Relaxed structures from a DFT study of these cases:
- HfCl4 adsorbed on a full inhibitor layer of butanal (bound by butanal → C4H7O* + ½ H2; 5.6 per nm²) on bare TiN(100)
- the reaction HfCl4 → HfCl3* + Cl* at a full inhibitor layer of butanal (bound by butanal → C4H7O* + ½ H2; 5.6 per nm²) on bare TiN(100)
- the reaction [C4H7O]* + HfCl4 → Cl* + [C4H7O]HfCl3* at a full inhibitor layer of butanal (bound by butanal → C4H7O* + ½ H2; 5.6 per nm²) on bare TiN(100)
- HfCl4 adsorbed on a full inhibitor layer of butanal (bound by butanal → C4H7O* + ½ H2; 5.6 per nm²), less one molecule per cell, on bare TiN(100)
- the reaction [C4H7O]* + HfCl4 → Cl* + [C4H7O]HfCl3* at a full inhibitor layer of butanal (bound by butanal → C4H7O* + ½ H2; 5.6 per nm²), less one molecule per cell, on bare TiN(100)
- the reaction HfCl4 → HfCl4* (between the inhibitors) at a full inhibitor layer of butanal (bound by butanal → C4H7O* + ½ H2; 5.6 per nm²), less one molecule per cell, on bare TiN(100)
- the reaction HfCl4 → HfCl3* + Cl* at a full inhibitor layer of butanal (bound by butanal → C4H7O* + ½ H2; 5.6 per nm²), less one molecule per cell, on bare TiN(100)

They can include metastable forms and reference structures, such as a clean host or a free molecule. Learned potentials proposed many of the starting structures, and made any amorphous part.

A slab (C36Cl4H63HfN80O9Ti80), relaxed in r2SCAN+rVV10 with the first 80 atoms held:
273
Lattice="13.3585 0 0 0 13.3585 0 0 0 30" pbc="T T F"
N 0 0 6
N 6.679 0 6
Ti 4.676 0.668 6
Ti 11.355 0.668 6
N 2.672 1.336 6
N 9.351 1.336 6
Ti 0.668 2.004 6
Ti 7.347 2.004 6
N 5.343 2.672 6
N 12.023 2.672 6
Ti 3.34 3.34 6
Ti 10.019 3.34 6
N 1.336 4.008 6
N 8.015 4.008 6
Ti 6.011 4.676 6
Ti 12.691 4.676 6
N 4.008 5.343 6
N 10.687 5.343 6
Ti 2.004 6.011 6
Ti 8.683 6.011 6
N 0 6.679 6
N 6.679 6.679 6
Ti 4.676 7.347 6
Ti 11.355 7.347 6
N 2.672 8.015 6
N 9.351 8.015 6
Ti 0.668 8.683 6
Ti 7.347 8.683 6
N 5.343 9.351 6
N 12.023 9.351 6
Ti 3.34 10.019 6
Ti 10.019 10.019 6
N 1.336 10.687 6
N 8.015 10.687 6
Ti 6.011 11.355 6
Ti 12.691 11.355 6
N 4.008 12.023 6
N 10.687 12.023 6
Ti 2.004 12.691 6
Ti 8.683 12.691 6
Ti 0 0 8.112
Ti 6.679 0 8.112
N 4.676 0.668 8.112
N 11.355 0.668 8.112
Ti 2.672 1.336 8.112
Ti 9.351 1.336 8.112
N 0.668 2.004 8.112
N 7.347 2.004 8.112
Ti 5.343 2.672 8.112
Ti 12.023 2.672 8.112
N 3.34 3.34 8.112
N 10.019 3.34 8.112
Ti 1.336 4.008 8.112
Ti 8.015 4.008 8.112
N 6.011 4.676 8.112
N 12.691 4.676 8.112
Ti 4.008 5.343 8.112
Ti 10.687 5.343 8.112
N 2.004 6.011 8.112
N 8.683 6.011 8.112
Ti 0 6.679 8.112
Ti 6.679 6.679 8.112
N 4.676 7.347 8.112
N 11.355 7.347 8.112
Ti 2.672 8.015 8.112
Ti 9.351 8.015 8.112
N 0.668 8.683 8.112
N 7.347 8.683 8.112
Ti 5.343 9.351 8.112
Ti 12.023 9.351 8.112
N 3.34 10.019 8.112
N 10.019 10.019 8.112
Ti 1.336 10.687 8.112
Ti 8.015 10.687 8.112
N 6.011 11.355 8.112
N 12.691 11.355 8.112
Ti 4.008 12.023 8.112
Ti 10.687 12.023 8.112
N 2.004 12.691 8.112
N 8.683 12.691 8.112
Ti 4.667 0.631 10.203
Ti 11.369 0.677 10.223
N 2.67 1.332 10.22
Ti 0.662 1.992 10.219
Ti 7.357 2.015 10.204
N 5.344 2.66 10.232
N 12.021 2.683 10.234
Ti 3.346 3.349 10.195
Ti 10.005 3.365 10.228
Ti 12.68 4.69 10.229
N 4.018 5.341 10.249
Ti 8.704 6.027 10.238
Ti 4.675 7.35 10.23
Ti 11.329 7.363 10.237
Ti 0.652 8.685 10.227
Ti 7.357 8.69 10.242
Ti 3.365 10.026 10.227
Ti 10.021 9.986 10.233
N 1.336 10.681 10.235
Ti 6.005 11.328 10.214
Ti 12.681 11.361 10.228
N 10.682 12.02 10.241
Ti 1.989 12.684 10.217
Ti 8.68 12.674 10.223
N 6.681 13.35 10.226
N 13.356 -0.001 10.264
N 9.356 1.339 10.256
N 1.333 4.006 10.253
N 8.011 4.019 10.252
Ti 6.014 4.677 10.264
N 10.691 5.353 10.271
Ti 2.031 6.006 10.253
N 0.001 6.682 10.25
N 6.684 6.681 10.259
N 2.67 8.019 10.259
N 9.343 8.016 10.28
N 5.349 9.342 10.274
N 12.023 9.353 10.268
N 8.018 10.686 10.268
N 4.004 12.017 10.256
Ti 2.656 1.324 12.196
Ti 12.038 2.68 12.22
N 3.343 3.296 12.238
Ti 0.018 6.678 12.234
Ti 1.328 10.698 12.214
Ti 10.686 12.048 12.22
Ti 6.682 13.351 12.201
N 4.666 0.649 12.27
N 11.347 0.682 12.33
Ti 9.329 1.369 12.309
N 0.67 2.008 12.324
N 7.341 1.974 12.273
Ti 5.342 2.623 12.268
N 10.035 3.353 12.307
Ti 1.38 4.013 12.305
Ti 7.994 4.004 12.347
N 12.716 4.677 12.349
N 8.68 6.005 12.314
Ti 6.656 6.666 12.319
N 4.666 7.325 12.289
N 11.371 7.359 12.307
Ti 2.684 7.994 12.336
N 0.681 8.686 12.342
N 7.33 8.694 12.327
N 3.321 10.048 12.272
N 10.026 10.041 12.307
N 6.006 11.365 12.296
N 12.688 11.366 12.317
N 1.996 12.692 12.313
N 8.69 12.721 12.318
N 6.005 4.638 12.408
Ti 4.013 5.302 12.353
N 2.005 6.016 12.386
Ti 10.686 5.35 12.52
Ti 5.346 9.37 12.459
Ti 8.015 10.694 12.521
Ti 13.352 0.015 12.557
Ti 9.337 8.032 12.627
Ti 12.037 9.35 12.565
Ti 4.006 12.051 12.572
O 4.975 9.293 14.347
O 7.968 10.919 14.342
O 13.35 0.039 14.383
O 7.813 3.725 14.403
O 3.999 4.834 14.399
O 10.784 5.396 14.371
O 9.273 8.089 14.41
O 12.034 9.407 14.39
O 4.028 12.15 14.39
H 2.726 2.502 14.709
H 8.182 1.05 14.771
H 11.111 1.059 14.835
H 3.592 7.052 14.817
C 3.745 9.148 14.774
C 9.04 1.702 14.929
Cl 5.328 2.064 14.869
C 8.887 3.042 14.867
C 2.137 3.389 14.93
C 2.747 4.592 14.852
Cl 6.481 6.64 14.852
C 3.041 7.985 14.892
H 6.62 12.359 14.933
H 3.242 10.082 15.048
H 12.622 5.904 15.13
H 1.026 11.138 15.09
H 0.24 2.444 15.206
H 9.705 3.692 15.158
H 2.209 5.474 15.195
H 1.025 7.275 15.187
C 7.54 11.829 15.215
H 11.312 11.08 15.333
Hf 5.972 4.365 15.437
C 11.601 5.603 15.396
H 1.236 8.971 15.49
C 11.635 10.046 15.487
C 10.285 1.1 15.553
C 1.724 8.001 15.625
C 0.234 12.982 15.624
C 0.88 3.174 15.714
C 9.091 8.011 15.736
C 3.883 12.492 15.671
H 10.059 0.054 15.782
H 0.31 4.102 15.788
H 7.414 9.239 15.808
H 3.182 13.31 15.846
C 0.779 11.8 15.922
H 9.802 7.357 16.227
H 13.305 0.333 16.396
C 8.095 8.624 16.384
C 8.143 12.067 16.385
H 5.2 11.075 16.467
H 11.232 2.778 16.576
H 9.014 11.462 16.628
C 11.244 5.461 16.68
C 11.613 9.492 16.704
C 4.511 11.887 16.688
C 10.771 1.818 16.814
H 11.925 8.454 16.797
H 10.216 5.173 16.895
H 6.705 0.097 17.103
H 1.886 1.797 17.062
C 1.23 2.67 17.118
C 1.899 7.71 17.116
H 8.349 0.638 17.266
H 11.515 1.213 17.339
Cl 7.517 4.027 17.254
Cl 4.477 4.752 17.276
H 2.326 6.718 17.282
H 2.139 11.044 17.33
C 1.076 11.302 17.291
H 0.547 10.353 17.431
C 7.711 13.11 17.359
H 9.948 2.018 17.503
H 13.196 5.67 17.519
H 0.946 7.774 17.646
H 2.587 8.435 17.556
H 0.333 2.386 17.672
H 1.762 3.44 17.678
C 12.15 5.692 17.844
C 7.782 8.442 17.831
H 11.191 11.279 17.777
H 6.739 8.104 17.905
C 11.092 10.195 17.916
H 10.015 10.004 18.004
C 4.332 12.286 18.118
H 8.574 6.461 18.185
H 11.985 6.701 18.248
H 3.433 12.9 18.222
H 7.788 9.426 18.324
H 1.234 13.221 18.304
C 0.734 12.258 18.424
H 5.163 12.928 18.432
H 9.725 7.756 18.526
H 13.019 12.45 18.478
H 12.107 3.671 18.649
C 8.673 7.469 18.589
C 7.784 12.626 18.805
H 3.414 10.454 18.875
C 11.918 4.694 18.977
H 5.171 10.468 18.952
H 7.145 11.757 18.969
C 4.28 11.09 19.068
H 8.807 12.333 19.058
C 11.753 9.762 19.223
H 12.831 9.926 19.211
H 10.882 4.744 19.322
H 11.584 8.699 19.407
H 1.044 11.842 19.384
H 7.48 0.052 19.5
H 8.399 7.435 19.645
H 12.57 4.905 19.826
H 11.339 10.312 20.07
H 4.232 11.417 20.108

A slab (C36Cl4H63HfN80O9Ti80), relaxed in r2SCAN+rVV10 with the first 80 atoms held:
273
Lattice="13.3585 0 0 0 13.3585 0 0 0 30" pbc="T T F"
N 0 0 6
N 6.679 0 6
Ti 4.676 0.668 6
Ti 11.355 0.668 6
N 2.672 1.336 6
N 9.351 1.336 6
Ti 0.668 2.004 6
Ti 7.347 2.004 6
N 5.343 2.672 6
N 12.023 2.672 6
Ti 3.34 3.34 6
Ti 10.019 3.34 6
N 1.336 4.008 6
N 8.015 4.008 6
Ti 6.011 4.676 6
Ti 12.691 4.676 6
N 4.008 5.343 6
N 10.687 5.343 6
Ti 2.004 6.011 6
Ti 8.683 6.011 6
N 0 6.679 6
N 6.679 6.679 6
Ti 4.676 7.347 6
Ti 11.355 7.347 6
N 2.672 8.015 6
N 9.351 8.015 6
Ti 0.668 8.683 6
Ti 7.347 8.683 6
N 5.343 9.351 6
N 12.023 9.351 6
Ti 3.34 10.019 6
Ti 10.019 10.019 6
N 1.336 10.687 6
N 8.015 10.687 6
Ti 6.011 11.355 6
Ti 12.691 11.355 6
N 4.008 12.023 6
N 10.687 12.023 6
Ti 2.004 12.691 6
Ti 8.683 12.691 6
Ti 0 0 8.112
Ti 6.679 0 8.112
N 4.676 0.668 8.112
N 11.355 0.668 8.112
Ti 2.672 1.336 8.112
Ti 9.351 1.336 8.112
N 0.668 2.004 8.112
N 7.347 2.004 8.112
Ti 5.343 2.672 8.112
Ti 12.023 2.672 8.112
N 3.34 3.34 8.112
N 10.019 3.34 8.112
Ti 1.336 4.008 8.112
Ti 8.015 4.008 8.112
N 6.011 4.676 8.112
N 12.691 4.676 8.112
Ti 4.008 5.343 8.112
Ti 10.687 5.343 8.112
N 2.004 6.011 8.112
N 8.683 6.011 8.112
Ti 0 6.679 8.112
Ti 6.679 6.679 8.112
N 4.676 7.347 8.112
N 11.355 7.347 8.112
Ti 2.672 8.015 8.112
Ti 9.351 8.015 8.112
N 0.668 8.683 8.112
N 7.347 8.683 8.112
Ti 5.343 9.351 8.112
Ti 12.023 9.351 8.112
N 3.34 10.019 8.112
N 10.019 10.019 8.112
Ti 1.336 10.687 8.112
Ti 8.015 10.687 8.112
N 6.011 11.355 8.112
N 12.691 11.355 8.112
Ti 4.008 12.023 8.112
Ti 10.687 12.023 8.112
N 2.004 12.691 8.112
N 8.683 12.691 8.112
Ti 4.669 0.631 10.205
Ti 11.372 0.674 10.227
N 2.671 1.332 10.221
Ti 0.662 1.989 10.222
Ti 7.357 2.014 10.207
N 5.345 2.66 10.233
N 12.022 2.68 10.235
Ti 3.348 3.347 10.195
Ti 10.007 3.366 10.228
N 8.011 4.019 10.249
Ti 12.685 4.686 10.224
N 4.019 5.342 10.246
Ti 8.703 6.028 10.238
N 0.002 6.681 10.25
Ti 4.674 7.353 10.228
Ti 11.328 7.358 10.237
Ti 0.65 8.685 10.225
Ti 7.357 8.689 10.243
Ti 3.364 10.027 10.225
Ti 10.022 9.985 10.234
N 1.335 10.68 10.235
Ti 6.005 11.329 10.215
Ti 12.681 11.365 10.227
N 10.681 12.02 10.243
Ti 1.986 12.685 10.217
Ti 8.68 12.675 10.224
N 6.682 13.35 10.23
N 13.356 0 10.265
N 9.358 1.34 10.259
N 1.336 4.004 10.252
Ti 6.014 4.677 10.262
N 10.692 5.351 10.272
Ti 2.031 6.006 10.252
N 6.684 6.681 10.257
N 2.669 8.019 10.256
N 9.343 8.015 10.283
N 5.349 9.344 10.274
N 12.022 9.353 10.269
N 8.019 10.686 10.271
N 4.003 12.018 10.257
Ti 2.656 1.325 12.197
Ti 12.042 2.675 12.222
N 3.347 3.297 12.239
Ti 0.019 6.676 12.233
Ti 1.325 10.696 12.213
Ti 10.689 12.052 12.222
Ti 6.683 13.35 12.209
N 4.665 0.648 12.274
N 11.348 0.682 12.34
Ti 9.331 1.371 12.308
N 0.672 2.002 12.327
N 7.346 1.975 12.278
Ti 5.343 2.623 12.271
N 10.04 3.357 12.305
Ti 1.385 4.015 12.309
Ti 7.992 4.008 12.338
N 12.729 4.67 12.327
Ti 4.013 5.305 12.344
N 8.679 6.004 12.316
Ti 6.649 6.671 12.315
N 4.662 7.33 12.282
N 11.369 7.349 12.308
Ti 2.681 7.996 12.333
N 0.676 8.688 12.343
N 7.33 8.692 12.331
N 3.317 10.048 12.268
N 10.023 10.033 12.32
N 6.003 11.365 12.298
N 12.689 11.37 12.31
N 1.993 12.692 12.311
N 8.693 12.724 12.316
N 6.003 4.641 12.402
N 2.005 6.019 12.38
Ti 10.701 5.345 12.526
Ti 12.032 9.348 12.545
Ti 5.344 9.375 12.459
Ti 8.02 10.69 12.51
Ti 13.354 0.008 12.594
Ti 9.333 8.014 12.634
Ti 3.997 12.05 12.563
O 4.963 9.32 14.344
O 7.965 10.945 14.335
O 13.356 0.007 14.406
O 7.775 3.746 14.401
O 3.995 4.86 14.402
O 10.88 5.385 14.353
O 9.25 8.013 14.434
O 12.011 9.406 14.378
O 3.961 12.142 14.391
H 8.288 1.074 14.85
H 2.689 2.532 14.756
C 2.729 4.631 14.811
Cl 6.385 6.682 14.823
H 3.586 7.07 14.783
C 3.741 9.166 14.784
Cl 5.338 2.076 14.858
C 8.88 3.119 14.863
C 2.105 3.437 14.903
C 3.035 8.001 14.88
C 9.098 1.79 14.956
H 6.321 12.011 14.952
H 11.212 1.988 15.148
H 0.189 2.524 15.118
H 9.682 3.807 15.113
H 2.176 5.525 15.097
H 3.242 10.093 15.09
H 10.351 10.351 15.14
H 10.666 0.334 15.223
H 1.022 7.282 15.227
C 7.376 11.814 15.162
Hf 5.966 4.39 15.431
C 11.401 5.944 15.448
H 11.603 7.016 15.371
C 11.289 9.857 15.406
H 0.221 4.24 15.508
H 1.249 8.978 15.532
H 0.703 11.127 15.48
C 10.416 1.347 15.553
C 0.786 3.308 15.599
C 1.737 8.005 15.645
C 3.692 12.579 15.623
H 2.972 0.04 15.673
C 8.922 7.775 15.715
C 0.122 13.106 15.71
H 9.192 6.781 16.066
H 7.971 9.592 16.089
C 0.507 11.924 16.196
C 8.002 12.364 16.211
H 13.251 0.591 16.355
H 9.045 12.098 16.376
C 8.263 8.634 16.497
H 11.365 4.201 16.598
C 11.61 5.262 16.581
H 4.95 11.252 16.634
C 11.663 9.69 16.677
C 4.24 12.07 16.735
H 6.303 0.043 16.926
H 12.59 9.152 16.863
C 10.469 1.424 17.083
C 0.987 2.976 17.079
C 1.966 7.703 17.128
H 7.795 0.916 17.155
H 1.6 2.08 17.197
Cl 7.602 4.407 17.205
C 7.352 13.273 17.197
Cl 4.455 4.5 17.287
H 2.438 6.726 17.264
H 11.498 1.344 17.439
H 10.053 2.371 17.435
H 5.818 7.514 17.448
H 9.901 0.62 17.549
H 0.03 2.809 17.582
H 1.51 3.791 17.582
H 2.638 8.449 17.559
H 5.874 9.268 17.612
H 9.868 10.387 17.567
C 0.743 11.617 17.634
H 12.176 6.954 17.722
H 1.03 7.711 17.689
H 1.799 11.355 17.739
C 12.093 5.871 17.851
C 7.805 8.303 17.878
C 10.911 10.224 17.851
H 0.207 10.701 17.9
C 6.277 8.33 18.006
H 13.098 5.504 18.094
H 11.308 11.21 18.131
C 3.989 12.617 18.106
H 3.053 13.182 18.111
H 8.183 7.321 18.179
H 0.926 0.279 18.435
H 4.768 13.347 18.36
H 8.218 9.034 18.586
C 0.379 12.712 18.625
C 7.488 12.731 18.62
H 12.672 12.949 18.582
H 7.026 11.745 18.706
H 10.144 5.901 18.813
H 10.541 8.331 18.839
H 8.541 12.619 18.894
C 11.157 5.548 19.017
H 5.971 8.239 19.05
H 3.222 10.783 19.021
C 10.986 9.301 19.063
H 11.099 4.469 19.179
H 4.946 11.033 19.237
C 3.983 11.546 19.196
H 7.023 0.039 19.349
H 12.026 9.131 19.359
H 0.609 12.396 19.643
H 11.505 6.01 19.943
H 10.461 9.727 19.92
H 3.799 11.989 20.177

A slab (C36H63N80O9Ti80), relaxed in r2SCAN+rVV10 with the first 80 atoms held:
268
Lattice="13.3585 0 0 0 13.3585 0 0 0 27.5" pbc="T T F"
N 0 0 6
N 6.679 0 6
Ti 4.676 0.668 6
Ti 11.355 0.668 6
N 2.672 1.336 6
N 9.351 1.336 6
Ti 0.668 2.004 6
Ti 7.347 2.004 6
N 5.343 2.672 6
N 12.023 2.672 6
Ti 3.34 3.34 6
Ti 10.019 3.34 6
N 1.336 4.008 6
N 8.015 4.008 6
Ti 6.011 4.676 6
Ti 12.691 4.676 6
N 4.008 5.343 6
N 10.687 5.343 6
Ti 2.004 6.011 6
Ti 8.683 6.011 6
N 0 6.679 6
N 6.679 6.679 6
Ti 4.676 7.347 6
Ti 11.355 7.347 6
N 2.672 8.015 6
N 9.351 8.015 6
Ti 0.668 8.683 6
Ti 7.347 8.683 6
N 5.343 9.351 6
N 12.023 9.351 6
Ti 3.34 10.019 6
Ti 10.019 10.019 6
N 1.336 10.687 6
N 8.015 10.687 6
Ti 6.011 11.355 6
Ti 12.691 11.355 6
N 4.008 12.023 6
N 10.687 12.023 6
Ti 2.004 12.691 6
Ti 8.683 12.691 6
Ti 0 0 8.112
Ti 6.679 0 8.112
N 4.676 0.668 8.112
N 11.355 0.668 8.112
Ti 2.672 1.336 8.112
Ti 9.351 1.336 8.112
N 0.668 2.004 8.112
N 7.347 2.004 8.112
Ti 5.343 2.672 8.112
Ti 12.023 2.672 8.112
N 3.34 3.34 8.112
N 10.019 3.34 8.112
Ti 1.336 4.008 8.112
Ti 8.015 4.008 8.112
N 6.011 4.676 8.112
N 12.691 4.676 8.112
Ti 4.008 5.343 8.112
Ti 10.687 5.343 8.112
N 2.004 6.011 8.112
N 8.683 6.011 8.112
Ti 0 6.679 8.112
Ti 6.679 6.679 8.112
N 4.676 7.347 8.112
N 11.355 7.347 8.112
Ti 2.672 8.015 8.112
Ti 9.351 8.015 8.112
N 0.668 8.683 8.112
N 7.347 8.683 8.112
Ti 5.343 9.351 8.112
Ti 12.023 9.351 8.112
N 3.34 10.019 8.112
N 10.019 10.019 8.112
Ti 1.336 10.687 8.112
Ti 8.015 10.687 8.112
N 6.011 11.355 8.112
N 12.691 11.355 8.112
Ti 4.008 12.023 8.112
Ti 10.687 12.023 8.112
N 2.004 12.691 8.112
N 8.683 12.691 8.112
Ti 4.669 0.631 10.216
Ti 11.361 0.672 10.228
N 2.676 1.336 10.224
Ti 0.667 1.988 10.215
Ti 7.377 2.017 10.211
N 5.348 2.661 10.228
N 12.022 2.677 10.233
Ti 3.34 3.364 10.193
Ti 10.003 3.357 10.223
N 1.332 4.006 10.243
Ti 6.017 4.677 10.224
Ti 12.682 4.686 10.221
Ti 2.032 6.007 10.234
Ti 8.714 6.006 10.227
N 0.004 6.682 10.246
Ti 4.659 7.349 10.229
Ti 11.337 7.363 10.225
Ti 0.65 8.689 10.231
Ti 7.352 8.708 10.228
Ti 3.368 10.029 10.223
Ti 10.024 9.995 10.232
N 1.336 10.683 10.235
Ti 6.007 11.329 10.22
Ti 12.68 11.361 10.229
N 10.681 12.02 10.242
Ti 1.99 12.686 10.217
Ti 8.676 12.671 10.231
N 6.682 13.354 10.239
N 9.359 1.334 10.258
N 8.013 4.015 10.267
N 4.018 5.346 10.262
N 10.696 5.349 10.27
N 6.686 6.685 10.256
N 2.665 8.023 10.25
N 9.343 8.013 10.274
N 5.345 9.341 10.277
N 12.021 9.354 10.268
N 8.017 10.687 10.271
N 4.006 12.022 10.263
N 13.356 13.357 10.263
Ti 2.667 1.331 12.202
Ti 5.353 2.667 12.206
Ti 12.048 2.67 12.216
N 3.355 3.306 12.243
Ti 0.007 6.683 12.225
Ti 6.659 6.67 12.243
Ti 1.318 10.698 12.215
Ti 10.69 12.042 12.226
Ti 6.677 13.356 12.218
N 4.679 0.685 12.341
N 11.35 0.68 12.338
Ti 9.341 1.352 12.332
N 0.675 2.005 12.321
N 7.334 1.978 12.299
N 10.049 3.35 12.286
Ti 1.369 4.006 12.295
N 12.727 4.67 12.329
N 1.997 6.023 12.336
N 8.673 5.991 12.297
N 4.675 7.316 12.312
N 11.373 7.352 12.302
Ti 2.678 8.006 12.321
N 7.314 8.681 12.31
N 3.319 10.044 12.27
N 10.018 10.027 12.327
N 6.003 11.359 12.309
N 12.688 11.364 12.322
N 1.998 12.696 12.304
N 8.687 12.71 12.335
N 6.017 4.665 12.368
Ti 4.021 5.313 12.438
N 0.667 8.692 12.355
Ti 7.996 4.015 12.454
Ti 10.71 5.339 12.525
Ti 9.351 8.013 12.51
Ti 5.341 9.353 12.477
Ti 8.007 10.683 12.532
Ti 3.999 12.037 12.517
Ti 0.003 0.015 12.554
Ti 12.03 9.35 12.584
O 9.12 7.869 14.314
O 0.007 0.019 14.383
O 8.129 3.674 14.369
O 3.733 4.99 14.354
O 10.857 5.381 14.354
O 4.933 9.246 14.367
O 11.922 9.386 14.426
O 7.917 10.823 14.366
O 3.946 12.103 14.369
H 3.455 7.052 14.723
H 2.655 2.573 14.75
C 9.119 2.91 14.759
C 2.518 4.675 14.753
C 2.941 8.002 14.837
C 3.692 9.141 14.778
H 8.236 0.97 14.901
C 9.153 1.553 14.906
C 1.989 3.427 14.875
H 0.118 2.407 14.991
H 10.049 3.451 14.955
H 1.866 5.515 15.013
H 0.892 7.346 15.012
H 10.134 10.204 15.027
H 11.276 1.457 15.135
H 3.231 10.087 15.082
H 1.062 11.111 15.052
H 6.176 11.614 15.111
H 8.647 6.074 15.181
C 8.422 7.141 15.192
H 2.956 0.291 15.29
C 7.256 11.565 15.263
H 10.501 13.267 15.278
H 0.062 4.11 15.448
C 11.043 9.714 15.381
C 0.66 3.198 15.524
C 11.238 5.896 15.524
H 11.301 6.986 15.55
C 1.605 8.004 15.53
H 1.151 8.996 15.468
C 3.583 12.766 15.46
C 10.389 0.964 15.55
C 0.082 12.855 15.604
C 0.644 11.677 15.885
H 7.313 8.713 16.029
H 5.032 6.316 16.103
C 7.535 7.649 16.058
C 7.869 12.185 16.279
H 13.014 0.126 16.383
H 8.945 12.064 16.367
H 11.382 4.063 16.513
C 11.489 5.141 16.602
C 11.201 9.429 16.679
C 3.924 12.401 16.704
H 4.526 11.503 16.83
C 0.796 2.797 16.994
H 7.275 5.782 17.034
C 5.364 6.789 17.028
C 1.715 7.566 16.99
H 4.963 7.805 17.045
H 12.098 8.901 16.994
C 10.414 1.113 17.074
H 1.377 1.878 17.092
H 2.164 6.573 17.072
C 6.887 6.804 17.105
H 6.117 13.059 17.084
H 0.369 10.071 17.226
H 9.254 10.068 17.223
C 0.779 11.084 17.242
H 7.552 0.672 17.297
C 7.18 12.999 17.319
H 10.277 2.161 17.353
H 11.362 0.771 17.494
H 13.176 2.626 17.45
H 0.734 7.532 17.469
H 2.35 8.257 17.547
H 1.848 10.955 17.451
H 9.62 0.543 17.552
H 1.309 3.577 17.56
C 10.181 9.77 17.718
H 2.565 0.267 17.794
C 11.884 5.669 17.938
H 4.931 6.238 17.867
H 11.882 6.761 17.912
C 3.558 13.188 17.928
H 4.242 0.681 18.045
H 7.186 7.182 18.092
H 9.569 7.734 18.122
H 12.911 5.363 18.174
H 12.4 11.973 18.172
H 10.51 10.637 18.308
C 0.111 11.864 18.364
H 0.535 12.865 18.476
C 9.898 8.615 18.676
C 7.387 12.427 18.723
H 6.975 11.418 18.793
H 9.927 5.464 18.859
C 10.96 5.166 19.049
H 8.451 12.358 18.966
H 10.987 4.075 19.107
H 10.791 8.345 19.244
H 2.891 11.536 19.182
C 3.6 12.364 19.212
H 0.229 11.346 19.316
H 9.117 8.883 19.392
H 4.594 11.943 19.365
H 6.91 13.051 19.482
H 11.257 5.561 20.022
H 3.359 12.979 20.08
